DFT results

r2SCAN run on a-InGaZnO₄ (low density, 5.24 g/cc), O atom (bonded to 1 In and 2 Ga; 2.55 Å from the defect) at an O vacancy holding one H (charge -1; as H on metal; the missing O was bonded to 1 In, 1 Ga and 1 Zn; nearest metals Zn at 1.5 Å, Ga at 1.9 Å, In at 2.2 Å, Zn at 2.7 Å and In at 3.1 Å) (remark: such values missed their lab check; a learned potential made the glass; metals trap two of the electrons, and in HSE06 such forms are almost never as stable as charge +1) finished: NQCC C_Q for ¹⁷O = 5.61 MHz, electric-field-gradient (EFG) asymmetry η = 0.43